Compound; Space group; Functional; Remark; Highest zone-center phonon [cm-1]
Fe₅Co₄; I4/mmm; DFT-r2SCAN; without LO-TO splitting; 320
Ca2CdAsSb; Cmc21; DFT-PBEsol; without LO-TO splitting; 221
CaAgGa₄; C2/m; DFT-PBEsol; without LO-TO splitting; 227
VHfTaC₃; I4mm; SevenNet-l3i5 (machine-learned potential); without LO-TO splitting; 776
MgNi2In; P63/mmc; DFT-PBEsol; without LO-TO splitting; 320
Ga₅N₂P₂As; Imm2; DFT-PBEsol; without LO-TO splitting; 496
Zr4TiZn; P4/mmm; MACE-MPA-0 (machine-learned potential); "doubtful: it relaxed to a cell whose proportions differ from the given one's by over 8%; without LO-TO splitting"; 176
Pd2AgSn8; C2/m; DFT-PBEsol; without LO-TO splitting; 167
Y2IrGe; P21/m; PET-OMAD-S (machine-learned potential); without LO-TO splitting; 202
YCuBC; P4/nmm; DFT (LDA); without LO-TO splitting; 1252
ScTi2N3; Immm; PET-MAD-S 1.6 (machine-learned potential); without LO-TO splitting; 586
ScHf₄Rh₅; P4/mmm; DFT-PBEsol; without LO-TO splitting; 250